DFT results

α-SrSiO3 (C2/c), Na substituting for Sr (site 2 of 2), 1 in 6 by GAM → theoretical largest energy gap near the Fermi level 4.607 eV, theoretical energy separation between the highest filled and lowest empty states 0.000 eV
HfPd2Cu (P4/mmm), (110) face, 9.4 Å film by DFT-r2SCAN → surface energy γ 1.52 J/m²
Ti2TaNbO8 (Immm) by DFT-HSE06 (remark: doubtful: it includes the strain energy of another functional's geometry) → E_form -2.94 eV/atom
W4Mo (I4/m), (100) face, 3.5 Å film by DFT-HSE06 → theoretical band gap 0.00 eV
Nb3Au2 (I4/mmm), point defect Li_Au, 1 in 10 by DFT-PBEsol → near-Fermi-level density of states (DOS, window half-width ≈ 0.4 eV) 0.645 states/eV per atom
Ba3NiO4 (R-3c), Sn substituting for Ni, 1 in 4 by DFT-HSE06 (remark: doubtful: it includes the strain energy of another functional's geometry) → substitution energy E_sub 0.22 eV
TaAs2 (C2/m) by PET-MAD-S 1.6 (machine-learned potential) → mean atomic volume 18.1 Å³/atom
NiGeP3 (Cc), neutral point defect V_Ni, 30-atom cell, from the pure elements by DFT (LDA) (remark: doubtful: it includes the strain energy of another functional's geometry) → formation energy E_f 2.22 eV
CuBi (Pmma) by DFT (LDA) → mean atomic volume 20.9 Å³/atom
Ti3Nb2Ru5 (P-1) by DFT-HSE06 → near-Fermi-level density of states (DOS, window half-width ≈ 0.4 eV) 0.460 states/eV per atom
Cu2ZnBr4 (I-42m), (101) face, 5.0 Å film by DFT-r2SCAN → EA 3.14 eV
In2Po5 (C2/m) by PBEsol+D3(BJ)+SOC (remark: doubtful: it includes the strain energy of another functional's geometry) → E_form 0.02 eV/atom
Nb3S4 (P63/m) by GFN1-xTB (tight binding) → near-Fermi-level density of states (DOS, window half-width ≈ 0.4 eV) 0.947 states/eV per atom
NpIrSn (P-62m) by optPBE-vdW → magnetization M 1.11 Bohr magnetons per atom
Ra2CaWO6 (Fm-3m), (110) face, 6.0 Å film by DFT-HSE06 → IP 5.77 eV
Bi2Si3O8Br (P1), middle pair by BEEF-vdW (remark: doubtful: it includes the strain energy of another functional's geometry) → pair association energy (negative favors association) -3.674 eV
TiNiSi2 (P4/nmm), (100) surface, 10.7 Å film by DFT-r2SCAN → average nearest-neighbor distance 2.391 angstrom, vertical distance between the film's topmost and bottommost nuclei 9.230 angstrom, minimum nearest-neighbour distance 2.179 angstrom
Cu3VSe4 (P-43m), neutral V-on-Cu antisite, 32-atom cell by DFT-PBEsol → total magnetization of the cell 2.002 μB, maximum local spin moment 1.150 μB
CoPt2Al4 (R-3m), (0001) face, 13.5 Å film by DFT (LDA) → surface energy γ 1.55 J/m²
Sn5STe4 (R-3m), (11-20) face, 8.8 Å film by DFT-PBEsol → IP 4.53 eV
Ta2AlC MAX phase, (10-10) face, 10.6 Å film by DFT-r2SCAN → work function φ 4.22 eV
Pb2SnS2Te (P-3m1), (11-20) face, 6.4 Å film by DFT-PBEsol → surface energy γ 0.53 J/m²
TaRh (P4/mmm) by DFT (LDA) → near-Fermi-level density of states (DOS, window half-width ≈ 0.2 eV) 0.752 states/eV per atom, avg. Fermi velocity vF 6.211 10⁵ m/s
Nb2VPd9 (P4/mmm), neutral point defect v_Pd (site 1 of 4), 24-atom cell by DFT-r2SCAN → total magnetization of the cell 6.51 μB, maximum local spin moment 2.376 μB